First-principles data

crystal & case & method & shortest bond from the adsorbed Ga to the surface's N [Å] \\
\hline
H-covered AlN(000-1) & reaction GaH(g) → GaH* (adsorption of a growth species), H on three top atoms in four, 1.00 nm² cell & r2SCAN+rVV10 & 2.11 \\